First-principles data

[ωB97X-D3(BJ)] vapor-phase conversion of RuCl2(CO)2 and N2O to RuOCl2(CO)2 and N2 via oxygen transfer: entropy of activation at 298 K and 1 bar (singlet pathway, from separated reactants) = -142.2 J/(mol K), zero-point energy correction to the activation enthalpy from separated reactants (singlet pathway) = -4.9 kJ/mol
[ωB97X-D3(BJ)] the gas-phase abstraction Nb(CH3)3Cl2 + CH3 → Nb(CH2)(CH3)2Cl2 + CH4: molar activation entropy from infinitely separated reactants along the doublet reaction path at 1 bar and 298 K = -127.5 J/(mol K), vibrational zero-point component of Δ‡H on the doublet PES referenced to the separated reactants = -0.9 kJ/mol